Calculations on TiTa2W (space group F-43m, #216) with anisotropic Eliashberg theory in PBEsol yield a Tc (aniso. Eliashberg) of 10.4 K.
Calculations on NiCuAl3 (space group P3m1, #156) with anisotropic Eliashberg theory in PBEsol yield a Tc (aniso. Eliashberg) of 0.0 K.
With anisotropic Eliashberg theory in PBEsol, we obtain for LuAgPb (space group F-43m) a Tc (aniso. Eliashberg) of 0.0 K.
With anisotropic Eliashberg theory in PBEsol, we obtain for TaIrZn (space group Cmcm, #63) a Tc (aniso. Eliashberg) of 4.5 K.
Calculations on LiMgRhSn (space group F-43m, #216) with anisotropic Eliashberg theory in PBEsol yield a Tc (aniso. Eliashberg) of 0.0 K.
With anisotropic Eliashberg theory in PBEsol, we obtain for Ti2RuRh (space group Fm-3m, #225) a Tc (aniso. Eliashberg) of 5.7 K.
Calculations on LiMg3 (space group Fm-3m) with anisotropic Eliashberg theory in PBEsol yield a Tc (aniso. Eliashberg) of 0.0 K.
Calculations on Ti2Be2Ge (space group Cmmm, #65) with anisotropic Eliashberg theory in PBEsol yield a Tc (aniso. Eliashberg) of 0.0 K.
Calculations on Ti2MoGa (space group Fm-3m, #225) with anisotropic Eliashberg theory in PBEsol yield a Tc (aniso. Eliashberg) of 0.0 K.
With anisotropic Eliashberg theory in PBEsol, we obtain for rock-salt LuS a Tc (aniso. Eliashberg) of 3.3 K.
With anisotropic Eliashberg theory in PBEsol, we obtain for cubic Laves phase YbAl2 a Tc (aniso. Eliashberg) of 0.0 K.
With anisotropic Eliashberg theory in PBEsol, we obtain for Pd2AgH2 (space group P3m1, #156) a Tc (aniso. Eliashberg) of 0.2 K.
With anisotropic Eliashberg theory in PBEsol, we obtain for BaPdSi3 (space group I4mm, #107) a Tc (aniso. Eliashberg) of 1.3 K.
Calculations on Th2PoTe (space group Fm-3m, #225) with anisotropic Eliashberg theory in PBEsol yield a Tc (aniso. Eliashberg) of 0.0 K.
With anisotropic Eliashberg theory in PBEsol, we obtain for LuScS2 (space group P63/mmc, #194) a Tc (aniso. Eliashberg) of 0.0 K.
With anisotropic Eliashberg theory in PBEsol, we obtain for Ti2TlC MAX phase a Tc (aniso. Eliashberg) of 0.0 K.
With anisotropic Eliashberg theory in PBEsol, we obtain for TiNbC2 (space group P63/mmc) a Tc (aniso. Eliashberg) of 20.3 K.
Calculations on LiMgAgHg (space group F-43m, #216) with anisotropic Eliashberg theory in PBEsol yield a Tc (aniso. Eliashberg) of 0.3 K.
Calculations on rock-salt InP with anisotropic Eliashberg theory in PBEsol yield a Tc (aniso. Eliashberg) of 9.6 K.
Calculations on Sn2AsSe (space group P4/mmm, #123) with anisotropic Eliashberg theory in PBEsol yield a Tc (aniso. Eliashberg) of 8.4 K.
With anisotropic Eliashberg theory in PBEsol, we obtain for ThPd2 (space group I4/mmm) a Tc (aniso. Eliashberg) of 0.0 K.
With anisotropic Eliashberg theory in PBEsol, we obtain for Li2CaGe2 (space group R-3m, #166) a Tc (aniso. Eliashberg) of 0.0 K.
With anisotropic Eliashberg theory in PBEsol, we obtain for MgIr2Al (space group Fm-3m) a Tc (aniso. Eliashberg) of 0.0 K.
With anisotropic Eliashberg theory in PBEsol, we obtain for K2Pb7 (space group P-3m1) a Tc (aniso. Eliashberg) of 3.1 K.